First-principles data

We ran DFT-r2SCAN on In₂Ba₄N [I4₁/amd] and found that its electron occupation of the 2p subshell per nitrogen atom is 4.7 and its band center ε_2p − EF of occupied N states is -1.58 eV.

We ran r2SCAN+rVV10 on SrCa5Sb4 [C2/m] and found that its average volume per atom is 34.5 A^3/atom.

When SnY₃Te₂ [C2/c] is calculated with r2SCAN+rVV10, the mean imaginary part of the interband dielectric function from 800 to 2500 nm is 4.3.

We ran r2SCAN+rVV10 on Sn₂Fr₃Br₉ [P3̄m1] and found that its ε′(633 nm) is 2.9 and its imaginary permittivity ε″ at 633 nm is 0.45.

We ran DFT-r2SCAN on FeNi [C2/m] and found that its interband imaginary permittivity ε″ at 3 eV is 16 and its interband imaginary permittivity ε″ at 5 eV is 5.6.

When Y₃TbS₆ [P2₁/m] is calculated with DFT-r2SCAN, the DOS effective mass md* of the conduction band is 0.93 m0, the effective density of states for electrons at room temperature is 2.2e+19 per cm³, the energy offset of the second conduction band from the first is 0.53 eV, the effective hole mass is 0.80 m0, the density of states effective mass of holes is 1.1 m0 and the effective density of states in the valence band at room temperature is 3.1e+19 per cm³.

When Ba2PbThO6 [P21/c] is calculated with DFT-HSE06, the theoretical band-gap energy is 3.61 eV.

We ran r2SCAN+rVV10 on RuTaSe₄ [Pmn2₁] and found that its mean Bader effective charge QB of Ru is 0.37 e, its mean Bader effective charge QB of Ta is 1.78 e and its mean Bader effective charge QB of Se is -0.54 e.

When Er3Fe5O12 [Ia-3d] is calculated with r2SCAN+U, the Vzz(O) is 2.89 ×10²¹ V/m², the EFG asymmetry parameter η at the O site is 0.75, the unsigned quadrupole coupling constant (QCC) of O is 1.79 MHz and the O NQR frequency ν_NQR (highest line) is 0.494 MHz.

When Mn₃Fr₄F₁₀ [I4/mmm] is calculated with r2SCAN+U, the me* in the ab plane is 0.39 m0 and the electron effective mass along [001] is 0.41 m0.

We ran r2SCAN+rVV10 on C20H32Cl2MnN4O12 [P-1] and found that its conduction-band effective mass is 2.30 m0.

When MnZn₂SbO₆ [P2₁/m] is calculated with r2SCAN+U, the Vzz(Mn) is -3.06 ×10²¹ V/m², the EFG asymmetry parameter η at the Mn site is 0.43, the unsigned quadrupole coupling constant (QCC) of Mn is 24.4 MHz, the Mn NQR frequency ν_NQR (highest line) is 7.09 MHz, the Vzz(Sb) is 17.3 ×10²¹ V/m² and the EFG asymmetry parameter η at the Sb site is 0.77.

When YIr2AlB [Cmcm] is calculated with DFT-r2SCAN, the Vzz(B) is -2.27 ×10²¹ V/m², the EFG asymmetry parameter η at the B site is 0.07, the unsigned quadrupole coupling constant (QCC) of B is 2.23 MHz and the B NQR frequency ν_NQR (highest line) is 1.12 MHz.

When La2Ir4GaSb3 [P-4m2] is calculated with DFT-r2SCAN, the interband imaginary permittivity ε″ at 0.5 eV is 39, the interband imaginary permittivity ε″ at 0.75 eV is 32, the interband imaginary permittivity ε″ at 1 eV is 25, the interband imaginary permittivity ε″ at 1.25 eV is 23, the interband imaginary permittivity ε″ at 1.5 eV is 18 and the interband imaginary permittivity ε″ at 2 eV is 13.

When Pd₇MgSe₂ [I4/mmm] is calculated with DFT-r2SCAN, the E_form is -0.32 eV atom⁻¹.

We ran DFT-r2SCAN on AlCm₃TiS₇ [P6₃] and found that its electron occupation of the 3p subshell per sulfur atom is 4.7 and its mean energy of the filled sulfur 3p states measured from the valence band edge is -3.91 eV.